{"compound": "amorphous oxide of In and Ga in the atomic ratio 3:1", "system": "In atom (bonded to 5 O; to 4 O without the defect; 3.62 Å from the defect) at interstitial H (charge -1; as H on metal; nearest metals Ga at 1.6 Å, In at 2.3 Å, In at 3.0 Å, Ga at 3.4 Å and In at 3.5 Å)", "method": "LAK on r2SCAN geometries", "remark": "such values missed their lab check, which had only other elements; a learned potential made the glass; usually not the lowest form at this charge; includes a lasting rearrangement of the glass", "¹¹⁵In nuclear quadrupole coupling constant (C_Q) [MHz]": -248}
{"compound": "amorphous In-Ga-Zn oxide (In:Ga:Zn = 2:3:1)", "system": "In atom (bonded to 5 O; 2.59 Å from the defect) at an O vacancy holding two H (charge 0; as two H on metals; the missing O was bonded to 2 In and 2 Ga; nearest metals Ga at 2.2 Å, In at 2.3 Å, In at 2.4 Å, Ga at 2.5 Å and In at 3.4 Å)", "method": "DFT-r2SCAN", "remark": "such values missed their lab check, which had only other elements; a learned potential made the glass", "¹¹⁵In nuclear quadrupole coupling constant (C_Q) [MHz]": 307, "asymmetry ηQ of the quadrupole coupling tensor": 0.54}
{"compound": "amorphous oxide of In and Ga in the atomic ratio 2:1", "system": "In atom (bonded to 7 O; to 6 O without the defect; 3.65 Å from the defect) at interstitial H (charge -1; as a hydroxyl; nearest metals In at 2.6 Å, In at 2.6 Å, In at 2.8 Å, In at 2.9 Å and In at 3.3 Å)", "method": "HSE06 on r2SCAN geometries", "remark": "such values missed their lab check, which had only other elements; a learned potential made the glass; metals trap two of the electrons, and in HSE06 such forms are almost never as stable as charge +1", "¹¹⁵In nuclear quadrupole coupling constant (C_Q) [MHz]": -236}
{"compound": "amorphous oxide of In and Ga in the atomic ratio 1:2", "system": "In atom (bonded to 6 O; 2.47 Å from the defect) at interstitial H (charge -1; as a hydroxyl; nearest metals In at 2.5 Å, In at 2.5 Å, In at 2.5 Å, Ga at 2.9 Å and Ga at 3.1 Å)", "method": "LAK on r2SCAN geometries", "remark": "such values missed their lab check, which had only other elements; a learned potential made the glass; metals trap two of the electrons, and in HSE06 such forms are almost never as stable as charge +1; includes a lasting rearrangement of the glass", "¹¹⁵In nuclear quadrupole coupling constant (C_Q) [MHz]": 176}
{"compound": "amorphous In-Ga-Zn oxide (In:Ga:Zn = 3:1:1)", "system": "In atom (with a share of the trapped electrons; neighbours O at 2.10, 2.13, 2.21 and 2.22 Å; nearest metal Zn at 3.00 Å; 1.62 Å from the defect) at an O vacancy (charge 0; the missing O was bonded to 2 In and 2 Zn; nearest metals In at 1.6 Å, In at 1.8 Å, Zn at 2.3 Å, Zn at 2.5 Å and Zn at 3.2 Å)", "method": "HSE06 on r2SCAN geometries", "remark": "such values missed their lab check, which had only other elements; a learned potential made the glass; includes a lasting rearrangement of the glass; the sign means little, as η is near 1", "¹¹⁵In nuclear quadrupole coupling constant (C_Q) [MHz]": -100, "asymmetry ηQ of the quadrupole coupling tensor": 0.93}
{"compound": "amorphous oxide of In and Zn in the atomic ratio 2:1", "system": "In atom (bonded to 6 O; 3.75 Å from the defect) at an O vacancy holding one H (charge -1; as H on metal; the missing O was bonded to 3 In; nearest metals In at 1.7 Å, In at 2.3 Å, In at 2.5 Å, In at 3.0 Å and In at 3.0 Å)", "method": "DFT-r2SCAN", "remark": "such values missed their lab check, which had only other elements; a learned potential made the glass; the structure isn't a minimum in HSE06; it may ionize in a larger cell; metals trap two of the electrons, and in HSE06 such forms are almost never as stable as charge +1", "¹¹⁵In nuclear quadrupole coupling constant (C_Q) [MHz]": 146, "asymmetry ηQ of the quadrupole coupling tensor": 0.42}
{"compound": "amorphous oxide with a metal composition of In:Ga:Zn = 1:1:2", "system": "In atom (bonded to 6 O; 3.78 Å from the defect) at an O vacancy holding one H (charge -1; as H on metal; the missing O was bonded to 1 In, 1 Ga and 2 Zn; nearest metals In at 2.0 Å, Zn at 2.0 Å, Zn at 2.1 Å, Ga at 2.2 Å and Zn at 3.4 Å)", "method": "DFT-r2SCAN", "remark": "such values missed their lab check, which had only other elements; a learned potential made the glass; metals trap two of the electrons, and in HSE06 such forms are almost never as stable as charge +1", "¹¹⁵In nuclear quadrupole coupling constant (C_Q) [MHz]": -164, "asymmetry ηQ of the quadrupole coupling tensor": 0.35}
{"compound": "amorphous oxide of In and Zn in the atomic ratio 5:1", "system": "In atom (bonded to 5 O; 2.80 Å from the defect) at interstitial H (charge -1; as a hydroxyl; nearest metals Zn at 2.5 Å, Zn at 2.6 Å, In at 2.7 Å, In at 2.7 Å and In at 2.8 Å)", "method": "DFT-r2SCAN", "remark": "such values missed their lab check, which had only other elements; a learned potential made the glass; it may ionize in a larger cell; metals trap two of the electrons, and in HSE06 such forms are almost never as stable as charge +1", "¹¹⁵In nuclear quadrupole coupling constant (C_Q) [MHz]": -304, "asymmetry ηQ of the quadrupole coupling tensor": 0.82}
{"compound": "amorphous oxide with a metal composition of In:Ga:Zn = 3:2:1", "system": "In atom (bonded to 5 O; to 6 O without the defect; 2.43 Å from the defect) at an O vacancy (charge 0; the missing O was bonded to 2 In, 1 Ga and 1 Zn; nearest metals In at 1.7 Å, Ga at 1.8 Å, Zn at 2.2 Å, In at 2.4 Å and In at 3.4 Å)", "method": "LAK on r2SCAN geometries", "remark": "such values missed their lab check, which had only other elements; a learned potential made the glass", "¹¹⁵In nuclear quadrupole coupling constant (C_Q) [MHz]": -261}
{"compound": "amorphous In-Ga-Zn oxide (In:Ga:Zn = 5:1:6)", "system": "In atom (bonded to 6 O; 3.74 Å from the defect) at an O vacancy (charge +2; the missing O was bonded to 1 In and 3 Zn; nearest metals Zn at 2.2 Å, In at 2.3 Å, Zn at 2.3 Å, Zn at 2.9 Å and Zn at 3.7 Å)", "method": "LAK on r2SCAN geometries", "remark": "such values missed their lab check, which had only other elements; a learned potential made the glass; includes a lasting rearrangement of the glass; the sign means little, as η is near 1", "¹¹⁵In nuclear quadrupole coupling constant (C_Q) [MHz]": -146}
{"compound": "amorphous oxide of In and Ga in the atomic ratio 1:1", "system": "In atom (bonded to 7 O; to 6 O without the defect; 3.84 Å from the defect) at an O vacancy (charge +2; the missing O was bonded to 3 In and 1 Ga; nearest metals In at 2.0 Å, In at 2.1 Å, Ga at 2.3 Å, In at 2.5 Å and Ga at 3.3 Å)", "method": "DFT-r2SCAN", "remark": "such values missed their lab check, which had only other elements; a learned potential made the glass", "¹¹⁵In nuclear quadrupole coupling constant (C_Q) [MHz]": -190, "asymmetry ηQ of the quadrupole coupling tensor": 0.29}
{"compound": "amorphous In2O3", "system": "In atom (bonded to 5 O; 3.39 Å from the defect) at an O vacancy holding one H (charge -1; as H on metal; the missing O was bonded to 3 In; nearest metals In at 1.7 Å, In at 1.9 Å, In at 2.2 Å, In at 3.3 Å and In at 3.7 Å)", "method": "HSE06 on r2SCAN geometries", "remark": "such values missed their lab check, which had only other elements; a learned potential made the glass; the structure isn't a minimum in HSE06; it may ionize in a larger cell; metals trap two of the electrons, and in HSE06 such forms are almost never as stable as charge +1; the sign means little, as η is near 1", "¹¹⁵In nuclear quadrupole coupling constant (C_Q) [MHz]": -81}
{"compound": "amorphous oxide with a metal composition of In:Ga:Zn = 4:1:1", "system": "In atom (bonded to 5 O; 3.15 Å from the defect) at an O vacancy holding one H (charge -1; as H on metal; the missing O was bonded to 4 In; nearest metals In at 1.8 Å, In at 2.1 Å, In at 2.5 Å, In at 2.5 Å and Ga at 3.4 Å)", "method": "LAK on r2SCAN geometries", "remark": "such values missed their lab check, which had only other elements; a learned potential made the glass; it may ionize in a larger cell; metals trap two of the electrons, and in HSE06 such forms are almost never as stable as charge +1", "¹¹⁵In nuclear quadrupole coupling constant (C_Q) [MHz]": 265}
{"compound": "amorphous oxide of In and Zn in the atomic ratio 1:2", "system": "In atom (bonded to 5 O; 2.93 Å from the defect) at an O vacancy (charge 0; the missing O was bonded to 1 In and 3 Zn; nearest metals Zn at 1.5 Å, Zn at 1.7 Å, Zn at 1.8 Å, In at 2.8 Å and In at 2.9 Å)", "method": "HSE06 on r2SCAN geometries", "remark": "such values missed their lab check, which had only other elements; a learned potential made the glass", "¹¹⁵In nuclear quadrupole coupling constant (C_Q) [MHz]": 151}
{"compound": "amorphous oxide with a metal composition of In:Ga:Zn = 5:1:3", "system": "In atom (bonded to 6 O at 2.05 to 2.51 Å), no defects, quench #5", "method": "DFT-r2SCAN", "remark": "such values missed their lab check, which had only other elements; a learned potential made the glass", "¹¹⁵In nuclear quadrupole coupling constant (C_Q) [MHz]": 249, "asymmetry ηQ of the quadrupole coupling tensor": 0.59}
{"compound": "amorphous oxide with a metal composition of In:Ga:Zn = 10:1:1", "system": "In atom (bonded to 5 O; 2.92 Å from the defect) at interstitial H (charge -1; as H on metal; nearest metals In at 1.8 Å, In at 2.6 Å, In at 2.9 Å, In at 3.0 Å and In at 3.1 Å)", "method": "DFT-r2SCAN", "remark": "such values missed their lab check, which had only other elements; a learned potential made the glass; the structure isn't a minimum in HSE06; usually not the lowest form at this charge; the sign means little, as η is near 1", "¹¹⁵In nuclear quadrupole coupling constant (C_Q) [MHz]": 235, "asymmetry ηQ of the quadrupole coupling tensor": 0.91}